At the rev-vdW-DF2 level, an ordered monolayer of the carboxylic acid C12H24O3 (R-COOH → RCOO* + ½ H2, R = 11-hydroxyundecyl) on bare Ru(0001) (4.54 molecules per nm², 2 per cell) (remark: this kind of calculation missed its lab check) shows a z_max(molecules) − z_max(uncoated surface), excluding H atoms of 14.4 Å.
According to r2SCAN+rVV10, a surface Mo atom (bonded to 10 Mo, and to 2 Cl of the adsorbate; 0.1 Å above the adsorbate-free surface's top heavy atom) beside reacted GaCl3 (split into Ga (on Mo) and 3 × Cl (on Mo)) on bare Mo(110) (coverage 0.89 per nm²) (remark: other products may be lower) has a shortest Mo-Mo bond distance of 2.70 Å, a maximum bond distance r_max(Mo–Mo) of 3.15 Å, a smallest r(Mo–Cl) to the adsorbed species of 2.59 Å and a d_max(Mo–Cl_ads) of 2.60 Å.
According to transition-state theory on HSE06-D3(BJ)//r2SCAN+rVV10, the reaction P (adatom) + Si (top layer) → P (top layer) + Si (adatom) (an adatom's exchange into the top layer) on clean, fully strained Si₀.₅Ge₀.₅(001)-2×1, lattice-matched in plane to Si (strain −2.0%) (2.36 nm² simulation cell) (remark: not checked against measurements; one random arrangement of the alloy) has a common logarithm of the reaction rate constant over the barrier (s⁻¹) at T = 400 °C of 5.6, a common logarithm of the reaction rate constant over the barrier (s⁻¹) at T = 600 °C of 7.3, a common logarithm of the reaction rate constant over the barrier (s⁻¹) at T = 800 °C of 8.4 and a common logarithm of the reaction rate constant over the barrier (s⁻¹) at T = 1000 °C of 9.2.
According to PBE0-D3(BJ) on r2SCAN+rVV10 geometries, one CH4 molecule in hydrogenated a-SiCN containing 39 atom % H (Si₃₆N₂₂C₂₈H₅₄ supercell) (single-cell bottleneck, center-to-nearest-atom distance 1.97 Å in the pristine glass, closest gas–glass approach 1.91 Å between H and H) (remark: not checked against measurements; the glass is a bond-switching model; one of the path's saddles is unconfirmed, so the barrier may be too low) has an ETS − E_gas for permeation (TS: highest point of the easiest path through the glass, gas: free-gas reference state) of 0.52 eV and an activation energy for diffusion, from the most stable site to the top of the easiest path through the glass of 0.77 eV.
According to LAK on r2SCAN geometries, an O atom (bonded to 2 In and 2 Zn at 2.03 to 2.25 Å) in amorphous oxide with a metal composition of In:Ga:Zn = 2:1:1 (defect-free, melt-quenched sample 4) (remark: such values missed their lab check; a learned potential made the glass) has a ¹⁷O NMR quadrupolar coupling parameter C_Q of 2.81 MHz.
According to a collision-limit estimate on r2SCAN-D4//PBE0-D3(BJ), the gas-phase reaction SiMeF3 → SiMeF2 + F (remark: not checked against measurements) has a log10(k∞,max/s⁻¹) at 200 °C of -55.7, a log10(k∞,max/s⁻¹) at 300 °C of -42.9 and a log10(k∞,max/s⁻¹) at 400 °C of -33.8.
At the r2SCAN on r2SCAN+rVV10 geometries level, the reaction La-O + H2O → La-OH + H-O of one molecule with one La-O bond in a-La₂Si₂O₇ (for one 2.51 Å bond chosen as representative, with 7 O around the La under attack and 1 Si plus 2 La around the leaving O, at 97° and 136° to the bond) (remark: the same calculation in r2SCAN+rVV10 missed its lab check on reaction energies; a learned potential made the glass; other bonds change too; the search is unsure in glasses with a metal) shows an overall reaction energy from the free gas molecule and guest-free glass to the product (negative if downhill) of 0.36 eV.
According to RPBE, B at the Mo(110)/TaN(0001) coincidence interface with Ta-terminated WC-type TaN (1.05 nm² of interface per solute atom, surface cell ratio 15:14, relative rotation 0.4°, residual TaN strain 1.4% / -0.7%) (remark: the same calculation in r2SCAN missed its lab check; an idealized interface, with no sites tried inside the TaN) has a free-surface minus interface segregation energy per solute atom (Rice-Wang, negative = embrittling), with the solute on the TaN fracture surface of 0.19 eV.
At the DFT (LDA) level, TiO₂ in its anatase form (film with -2% equibiaxial strain in the (112) plane, C2/c symmetry, ideal anatase axes ordered a ≤ b, monodomain, cell fully clamped, 0 K) (remark: the same calculation in r2SCAN+rVV10 missed its lab check) shows an effective dielectric constant perpendicular to the film plane over a ±1 MV/cm field range of 51.8, an out-of-plane polarization change ΔP⊥ under an applied field of 1 MV/cm of 4.50 μC/cm2 and a stored energy density U (E = 1 MV/cm, out of plane) of 2.25 J/cm³.
At the rev-vdW-DF2 level, Rh(CH₃NC(CH₃)NCH₂) on the Rh(111) surface shows a total net Bader charge summed over the adsorbate atoms of -0.31 e, a ΔΦ upon adsorption (1 adsorbate per 1.01 nm²) of -1.44 eV and a largest harmonic frequency of the adsorbed species of 3058 cm⁻¹.
According to r2SCAN+rVV10 with HSE06 band edges, Rh_W in 2H-tungsten(IV) selenide (at the chemical-potential limit giving the lowest formation energy, Δμ(Rh) = -0.5 eV, Δμ(W) = -0.76 eV (elemental references)) (remark: not checked against measurements) has a formation energy in the +2 charge state with the Fermi level at the valence band maximum of 2.05 eV, a formation energy in the +1 charge state with the Fermi level at the valence band maximum of 2.03 eV, a formation energy in the 0 charge state with the Fermi level at the valence band maximum of 2.58 eV, a formation energy in the -1 charge state with the Fermi level at the valence band maximum of 3.40 eV, a formation energy in the -2 charge state with the Fermi level at the valence band maximum of 4.78 eV and a defect formation energy E^f for a mid-gap Fermi level of 2.58 eV.
According to RPBE//rev-vdW-DF2, the elementary step SiI₃N(C(CH₃)(NCH₃))(CH₃)* → SiI₃* + Me-amd* over Si-terminated IrSi(011) in the b < a < c setting (Me-amd: N,N'-dimethylacetamidinate) (remark: a lower, chelated state may have been missed; the path may rise further; a lower path, on which other bonds change too, may exist; only an estimate, as no saddle converged; further bonds break past the saddle; the reactant is unbound in this method, so this means little) has an intrinsic activation energy of the surface step, from the adsorbed reactant of 0.90 eV.
At the hybrid DFT (HSE06) level, Mg/Sn co-substituted wurtzite AlN with cation-site fractions of 12.5% Mg and 12.5% Sn (σ = 0, single SQS configuration, Al₃₆Mg₆Sn₆N₄₈) (remark: the same calculation in r2SCAN+rVV10 missed its lab check) shows an optical dielectric constant normal to the c-axis of 4.44 and a high-frequency dielectric constant parallel to the c axis of 4.64.
According to DFT (r2SCAN), B-for-Si substitution at the CSL interface of B20 CoSi(001) and TiN(111) (Ti-terminated) (solute at an Si site, 1.0 Å from the interface plane, 1.15 nm² of interface per solute atom, matching 6:15 surface unit cells, rotated 0°, TiN at 1.5% and -2.4% strain) (remark: not checked against measurements; an idealized interface, with no sites tried inside the TiN; the host has moments that may be an artifact; the interface was relaxed in a higher electronic state) has a solute segregation energy, referenced to a substitutional site in bulk CoSi (negative values favour segregation) of -0.41 eV.
According to hybrid DFT (HSE06), In-substituted wurtzite Al₀.₇₅Sc₀.₂₅N (4.17% cation-site substitution) (σ = 0, single SQS configuration, Al₃₄Sc₁₂In₂N₄₈) (remark: the same calculation in r2SCAN+rVV10 missed its lab check) has a kt² of 14.6 %.
At the a collision-limit estimate on ωB97M(2)//PBE0-D3(BJ) level, the gas-phase reaction SiMe2(OMe)2 → SiMe2(OMe) + OMe (remark: not checked against measurements) shows a log10(k∞,max/s⁻¹) at 200 °C of -36.5, a log10(k∞,max/s⁻¹) at 300 °C of -26.7 and a log10(k∞,max/s⁻¹) at 400 °C of -19.8.